r2SCAN + spin-orbit coupling run on beta-TeI (C2/m, no. 12) finished: VB spin splitting = 0.00 meV, valence-band spin-splitting coefficient α = 0.00 eV Å, conduction-electron spin splitting = 0.00 meV, conduction band spin splitting parameter α_c = 0.00 eV Å
r2SCAN + spin-orbit coupling run on PbAsF5 (P1, no. 1) finished: VB spin splitting = 20 meV, conduction-electron spin splitting = 240 meV
r2SCAN + spin-orbit coupling run on Th(HPO3)2 (P-3m1) finished: VB spin splitting = 0.00 meV, valence-band spin-splitting coefficient α = 0.00 eV Å, conduction-electron spin splitting = 0.00 meV, conduction band spin splitting parameter α_c = 0.00 eV Å
r2SCAN + spin-orbit coupling run on Ca5Ge2N6 (C2/c, no. 15) finished: VB spin splitting = 0.00 meV, valence-band spin-splitting coefficient α = 0.00 eV Å, conduction-electron spin splitting = 0.00 meV, conduction band spin splitting parameter α_c = 0.00 eV Å
r2SCAN + spin-orbit coupling run on NaTlHgS2 (C2/m, no. 12) finished: VB spin splitting = 0.00 meV, valence-band spin-splitting coefficient α = 0.00 eV Å, conduction-electron spin splitting = 0.00 meV, conduction band spin splitting parameter α_c = 0.00 eV Å
r2SCAN + spin-orbit coupling run on K3LiZn2F8 (P-3m1, no. 164) finished: VB spin splitting = 0.00 meV, valence-band spin-splitting coefficient α = 0.00 eV Å, conduction-electron spin splitting = 0.00 meV, conduction band spin splitting parameter α_c = 0.00 eV Å
r2SCAN + spin-orbit coupling run on Ba2SrUO6 (R-3, no. 148) finished: VB spin splitting = 0.00 meV, valence-band spin-splitting coefficient α = 0.00 eV Å, conduction-electron spin splitting = 0.00 meV, conduction band spin splitting parameter α_c = 0.00 eV Å
r2SCAN + spin-orbit coupling run on Se (Cc, no. 9) finished: VB spin splitting = 68 meV, valence-band spin-splitting coefficient α = 0.46 eV Å, conduction-electron spin splitting = 75 meV
r2SCAN + spin-orbit coupling run on Ba6P3Br2Cl (P-3m1, no. 164) finished: VB spin splitting = 0.00 meV, valence-band spin-splitting coefficient α = 0.00 eV Å, conduction-electron spin splitting = 0.00 meV, conduction band spin splitting parameter α_c = 0.00 eV Å
r2SCAN + spin-orbit coupling run on (NH4)2PdCl6 (P21/c, no. 14) finished: VB spin splitting = 0.00 meV, valence-band spin-splitting coefficient α = 0.00 eV Å, conduction-electron spin splitting = 0.00 meV, conduction band spin splitting parameter α_c = 0.00 eV Å
r2SCAN + spin-orbit coupling run on RbLu(SeO4)2 (C2/m, no. 12) finished: VB spin splitting = 0.00 meV, valence-band spin-splitting coefficient α = 0.00 eV Å, conduction-electron spin splitting = 0.00 meV, conduction band spin splitting parameter α_c = 0.00 eV Å
r2SCAN + spin-orbit coupling run on GaSeCl (Pnnm, no. 58) finished: VB spin splitting = 0.00 meV, valence-band spin-splitting coefficient α = 0.00 eV Å, conduction-electron spin splitting = 0.00 meV, conduction band spin splitting parameter α_c = 0.00 eV Å